* anti-ThCr2Si2-type Gd$_{2}$BiO$_{2}$: r²SCAN net moment 0.00 μB/atom
* Zr$_{2}$SiAsPo$_{2}$ in P-4m2, tetragonal: the Boltzmann equation for a metal (r2SCAN, scaled by Ziman's formula, with PBEsol's spin-orbit correction) phonon-limited resistivity at 77 K by Ziman's formula in r2SCAN, with any correction for spin-orbit coupling 3.17 μΩ cm
* Mg$_{6}$Ag$_{5}$Tl in P4/mmm, tetragonal: r²SCAN volume 19.0 Å³/atom
* SrGeTeO$_{6}$ in P312, trigonal: GGA-PBEsol density 5.25 g/cm³, energy above competing phases -61 meV/atom
* Sc$_{5}$Sn$_{4}$ in Cmce, orthorhombic: r²SCAN calculated band gap 0.00 eV
* Cd$_{3}$Nb$_{6}$O$_{11}$ in P-3m1, trigonal: a fit to the RPA's screening (on r2SCAN's bands) inverse range of the screening 1.40 Å⁻¹
* ZnIn$_{2}$SiN$_{4}$ in I-42m, tetragonal, (101) surface plane: r²SCAN surface energy 1.99 J/m2
* minrecordite CaZn(CO$_{3}$)$_{2}$: Boltzmann equation in r2SCAN share of the lattice thermal conductivity that is tunnelling between modes at 300 K by the Boltzmann equation in r2SCAN 10.21 %, ratio of the best direction's lattice thermal conductivity to the worst's at 300 K by the Boltzmann equation in r2SCAN 1.16, lattice thermal conductivity in its worst direction at 300 K by the Boltzmann equation in r2SCAN 3.87 W/(m K), mean width of the phonons, as a share of their frequency, at 300 K by the Boltzmann equation in r2SCAN 2.87 %, mean lattice thermal conductivity in r2SCAN at 300 K 4.3 W/(m K)